Simulation summary

- PtPdSi2 in #31: AM05 (remark: doubtful: it includes the strain energy of another functional's geometry) heat of formation -0.71 eV atom⁻¹
- HfZrO4 in Cmmm, neutral Hf vacancy, 24-atom cell, from the pure elements: MACE-MPA-0+D3(BJ) (machine-learned potential) ΔEf 17.00 eV
- W2MoS3Se3 in Cm, sheet, 1 layer: PBE+D3(BJ) (remark: doubtful) EA 3.80 eV
- zircon-type lutetium vanadate, (110) surface plane, 10.0 Å thick film: HSE EA 4.44 eV
- CuAl6 in #12, (100) surface plane, 4.4 Å thick film: PET-OMAD-S (machine-learned potential) γ_surf 1.04 J/m²
- SnGe3O8 in #12: r²SCAN CBM effective mass 0.24 m₀
- RbKTiCl6 in #216: GW (G0W0 from PBE) calculated band gap Eg 4.71 eV
- TiNbGe2Si2 in #5: MACE-MPA-0 (machine-learned potential) heat of formation -0.46 eV atom⁻¹